DFT results

gaseous Zr(CF3)Cl3⁻, doublet, anion of: trichloro(trifluoromethyl)zirconium; ωB97X-D3(BJ); net atomic charge of zirconium in the Hirshfeld scheme: 0.38 e; CF3 Hirshfeld charge: -0.44 e; minimum Hirshfeld charge on a single Cl atom: -0.33 e; maximum Hirshfeld atomic charge q_max(Cl): -0.31 e; Hirshfeld ρs(Zr): 0.83; CF3 Hirshfeld spin population: 0.06
gaseous ZrCl3(SMe)⁺, doublet, cation of: trichloro(methanethiolato)zirconium; ωB97X-D3(BJ); net atomic charge of zirconium in the Hirshfeld scheme: 0.72 e; Hirshfeld atomic charge of each Cl: -0.08 e; Hirshfeld charge on the methanethiolato ligand: 0.50 e; Hirshfeld ρs(Zr): 0.03; Hirshfeld spin population on each Cl atom: 0.01; Hirshfeld spin population on the methanethiolato ligand: 0.94
gaseous ZrCl4(thf)⁻, doublet, anion of: tetrachloro(tetrahydrofuran)zirconium; ωB97X-D3(BJ); net atomic charge of zirconium in the Hirshfeld scheme: 0.33 e; minimum Hirshfeld charge on a single Cl atom: -0.38 e; maximum Hirshfeld atomic charge q_max(Cl): -0.33 e; Hirshfeld charge on the tetrahydrofuran ligand: 0.07 e; Hirshfeld ρs(Zr): 0.79; lowest Hirshfeld spin population (Nα − Nβ) on one Cl atom: 0.02
gaseous ZrCpBr3, name: tribromo(cyclopentadienyl)zirconium; ωB97X-D3(BJ); net atomic charge of zirconium in the Hirshfeld scheme: 0.46 e; sum of Hirshfeld atomic charges over the C5H5 ligand: 0.10 e; Hirshfeld atomic charge of each Br: -0.18 e
gaseous ZrFCl2⁺, singlet, cation of: dichlorofluorozirconium; ωB97X-D3(BJ); net atomic charge of zirconium in the Hirshfeld scheme: 1.20 e; net atomic charge of fluorine in the Hirshfeld scheme: -0.17 e; Hirshfeld atomic charge of each Cl: -0.01 e
gaseous ZrMeF2⁺, singlet, cation of: difluoro(methyl)zirconium; ωB97X-D3(BJ); net atomic charge of zirconium in the Hirshfeld scheme: 1.36 e; methyl ligand Hirshfeld charge q(Me): 0.01 e; Hirshfeld atomic charge of each F: -0.18 e
gaseous Zr(tBu)Cl3⁻, doublet, anion of: (tert-butyl)trichlorozirconium; ωB97X-D3(BJ); net atomic charge of zirconium in the Hirshfeld scheme: 0.39 e; q_Hirshfeld(tBu): -0.37 e; minimum Hirshfeld charge on a single Cl atom: -0.36 e; maximum Hirshfeld atomic charge q_max(Cl): -0.33 e; Hirshfeld ρs(Zr): 0.82; Hirshfeld spin population on the tert-butyl ligand: 0.06
gaseous ZrF, name: zirconium monofluoride; ωB97X-D3(BJ) (remark: a ground state's spin is unsure); net atomic charge of zirconium in the Hirshfeld scheme: 0.25 e; net atomic charge of fluorine in the Hirshfeld scheme: -0.25 e; Hirshfeld ρs(Zr): 1.00; Hirshfeld ρs(F): 0.00
gaseous ZrF4(py), name: tetrafluoro(pyridine)zirconium; ωB97X-D3(BJ); net atomic charge of zirconium in the Hirshfeld scheme: 0.88 e; Hirshfeld atomic charge of each F: -0.29 e; Hirshfeld charge on the pyridine ligand: 0.27 e
gaseous ZrCl3(OCH2CF3)⁺, doublet, rearranged, cation of: trichloro(2,2,2-trifluoroethoxo)zirconium; ωB97X-D3(BJ); net atomic charge of zirconium in the Hirshfeld scheme: 0.77 e; minimum Hirshfeld charge on a single Cl atom: -0.08 e; maximum Hirshfeld atomic charge q_max(Cl): 0.08 e; Hirshfeld ρs(Zr): 0.00; lowest Hirshfeld spin population (Nα − Nβ) on one Cl atom: 0.00; highest Hirshfeld spin population among the chlorine atoms: 0.51
gaseous ZrF3(NMe2)⁻, doublet, anion of: (dimethylamido)trifluorozirconium; ωB97X-D3(BJ); net atomic charge of zirconium in the Hirshfeld scheme: 0.47 e; minimum Hirshfeld charge on a single F atom: -0.37 e; maximum Hirshfeld atomic charge q_max(F): -0.35 e; NMe₂ fragment Hirshfeld charge: -0.38 e; Hirshfeld ρs(Zr): 0.90; Hirshfeld spin population on each F atom: 0.02
gaseous ZrCl3(OtBu)⁻, doublet, anion of: (tert-butoxo)trichlorozirconium; ωB97X-D3(BJ); net atomic charge of zirconium in the Hirshfeld scheme: 0.40 e; Hirshfeld atomic charge of each Cl: -0.36 e; Hirshfeld (stockholder) charge of the t-butoxy moiety: -0.31 e; Hirshfeld ρs(Zr): 0.84; Hirshfeld spin population on each Cl atom: 0.04; Hirshfeld-integrated spin density ρs on the tert-butoxide group: 0.04
gaseous Zr(NEtMe)2⁻, doublet, anion of: bis(ethylmethylamido)zirconium; ωB97X-D3(BJ); net atomic charge of zirconium in the Hirshfeld scheme: -0.20 e; Hirshfeld charge on each ethylmethylamido ligand: -0.40 e; Hirshfeld ρs(Zr): 0.96; Hirshfeld spin population on each ethylmethylamido ligand: 0.02
gaseous ZrOF2, name: difluorooxozirconium; ωB97X-D3(BJ); net atomic charge of zirconium in the Hirshfeld scheme: 1.10 e; net atomic charge of oxygen in the Hirshfeld scheme: -0.48 e; Hirshfeld atomic charge of each F: -0.31 e
gaseous ZrCp(OH)2, name: (cyclopentadienyl)dihydroxozirconium; ωB97X-D3(BJ); net atomic charge of zirconium in the Hirshfeld scheme: 0.53 e; sum of Hirshfeld atomic charges over the C5H5 ligand: -0.07 e; Hirshfeld charge on each OH ligand: -0.23 e; Hirshfeld ρs(Zr): 0.86; Hirshfeld spin density on the cyclopentadienyl ligand: 0.11; sum of the O and H Hirshfeld spin populations in each hydroxo ligand: 0.01
gaseous ZrCl(OMe)⁻, doublet, anion of: chloro(methoxo)zirconium; ωB97X-D3(BJ); net atomic charge of zirconium in the Hirshfeld scheme: -0.23 e; net atomic charge of chlorine in the Hirshfeld scheme: -0.41 e; methoxy group Hirshfeld charge q(OMe): -0.36 e; Hirshfeld ρs(Zr): 1.00; Hirshfeld ρs(Cl): 0.01; Hirshfeld spin population on the methoxy ligand: 0.00